Calculated properties

Mn$_{2}$B (space group I4/mcm), biaxially strained by -1.5% in the (001) plane | r2SCAN | lattice strain Δd/d$_{0}$ of the (001) planes 1.385 %